According to HSE06, Mg₄La₄Li₃CdIn₄ (space group P-43m) has a formation energy of -0.4 eV per atom. At the SevenNet-l3i5 (machine-learned potential) level, diiron silicide (space group P-3m1) (-1.6% uniaxial strain along [0001]) shows an atomic volume of 11 A^3/atom. According to r²SCAN, MgHg₂Pb₂Te₅ (space group Imm2) (remark: doubtful) has an electron effective mass of 0.45 m_0. At the PBEsol level, LiLuS₂ (space group R-3m) (-3% biaxial strain in the (0001) plane) shows a calculated energy gap of 1.5 eV.